Calculated properties

At the DFT-HSE06 level, one added water molecule (whole or as two hydroxyls) in amorphous InGaZnO4 of low density (5.53 g/cm³) (at a site beside a void where it rests at charge 0 as two hydroxyls, with O bonded to Ga at 1.87 Å, Zn at 1.94 Å, and O bonded to Zn at 2.02 Å, Zn at 2.02 Å, In at 2.42 Å) (remark: a learned potential made the glass; not checked against measurements, and a related check on crystals missed; one site in one model) shows an energy as two hydroxyls less that as the whole molecule of -0.01 eV.